Calculated properties

Ge5S6 (space group F-43m) | hybrid DFT (HSE06) | magnetic moment per atom 0.00 μB/atom
BaSc2O4 (space group Cmcm) | PBE0 | magnetic moment per atom 0.00 μB/atom
Na7TlCl8 (space group P4/mmm) | r2SCAN+rVV10 | magnetic moment per atom 0.00 μB/atom
LiIrPd3Zn3 (space group R-3m) | DFT (r2SCAN) | magnetic moment per atom 0.00 μB/atom
Li5Zr6PtCu24 (space group P-4m2) | DFT (PBEsol) | magnetic moment per atom 0.00 μB/atom
MnNi2 (space group I41/amd) | DFT (r2SCAN) (remark: the magnetic order is undecided) | magnetic moment per atom 1.63 μB/atom
CaBe8N6 (space group I-4) | DFT (r2SCAN) | magnetic moment per atom 0.00 μB/atom
CaCdPd2Sn4O12 (space group Pmmm) | r2SCAN+rVV10 | magnetic moment per atom 0.00 μB/atom
Na5Nd4Cu(BO3)6 (space group Cm) | DFT (r2SCAN) (remark: 4f moments left out) | magnetic moment per atom 0.00 μB/atom
TlUVO6 (space group P21/c) | DFT (r2SCAN) | magnetic moment per atom 0.00 μB/atom
Tb2Ge2O7 (space group P1) | r2SCAN+rVV10 (remark: 4f moments left out) | magnetic moment per atom 0.00 μB/atom
KTlGaAlSe4 (space group P-42c) | hybrid DFT (HSE06) | magnetic moment per atom 0.00 μB/atom